DFT results

1. cubic Si4GeC3 (space group P-43m, No. 215): PET-OMAD-S (machine-learned potential) shear modulus (Hill average) 104.9 GPa, Young's modulus (Hill average) 257.9 GPa, highest zone-centre vibration of the computed cell 663.2 cm⁻¹, energy of mixing from SiC and SiGe in the F-43m structure 367.8 meV/atom, Poisson's ratio (Hill average) 0.229, Vickers hardness (empirical estimate) 15.84 GPa
2. AgAl (space group R-3m): PET-OMAD-S (machine-learned potential) shear modulus (Hill average) 31.59 GPa, Young's modulus (Hill average) 85.49 GPa, elastic constant C11 129.0 GPa, elastic constant C12 77.60 GPa, elastic constant C13 71.26 GPa, elastic constant C33 181.6 GPa
3. tetragonal ordered Sc0.5Al0.5N (space group P4/mmm, No. 123): PBEsol shear modulus (Hill average) 178.1 GPa, Young's modulus (Hill average) 423.4 GPa, highest zone-centre vibration of the computed cell 629.9 cm⁻¹, energy of mixing from ScN and AlN in the Fm-3m structure 182.1 meV/atom, Poisson's ratio (Hill average) 0.189, longitudinal speed of sound in a polycrystal 10.53 km/s
4. hexagonal YCo3B2 (space group P6/mmm, No. 191): PET-OMAD-S (machine-learned potential) shear modulus (Hill average) 109.7 GPa, Young's modulus (Hill average) 279.7 GPa, elastic constant C11 363.4 GPa, elastic constant C12 99.15 GPa, elastic constant C13 166.9 GPa, elastic constant C33 276.6 GPa